Crystal & Case & Method & Cation relaxation energy (E$_{relaxed}$ − E$_{neutral}$ geometry) [eV] \\
\hline
gaseous PtHMe(cod) & name: (1,5-cyclooctadiene)hydrido(methyl)platinum & ωB97M-V//ωB97X-D3(BJ) & -0.20 \\
gaseous MgCpCl & name: chloro(cyclopentadienyl)magnesium & ωB97M-V//ωB97X-D3(BJ) & -0.37 \\